Calculated properties

When a Si atom (in Cl5Si2; bonded to 2 Cl and Si, and to Si of the surface) of reacted Si2Cl6 (split into Cl5Si2 (on Si) and Cl (on Si)) on bare Si(100), with buckled dimers (p(2×2)) (coverage 0.85 per nm²) is calculated with HSE06 ΔSCF on r2SCAN+rVV10 geometries (remark: its lab check passed, but had no case like this; other products may be lower), the core-level Si 2p3/2 binding energy (from the vacuum level of the adsorbate-free surface, calibrated to one measured line) is 106.83 eV and the core-level Si 2p3/2 binding-energy shift (relative to the substrate's own line) is 2.53 eV. When a Si atom (in H5Si2; bonded to 2 H and Si, and to O of the surface) of reacted Si2H6 (split into H5Si2 (on O) and H (on Si)) on dried a-SiO₂ slab with a free OH coverage of 1.4 nm⁻² and strained Si exposed at the surface (coverage 0.69 × 10¹⁴ cm⁻²) is calculated with HSE06 ΔSCF on r2SCAN+rVV10 geometries (remark: its lab check passed, but had no case like this; one small patch, and a learned potential made the glass; the surface is metastable, as it has a lower form; other products may be lower), the core-level Si 2p3/2 binding energy (from the vacuum level of the adsorbate-free surface, calibrated to one measured line) is 106.71 eV and the core-level Si 2p3/2 binding-energy shift (relative to the substrate's own line) is -2.14 eV.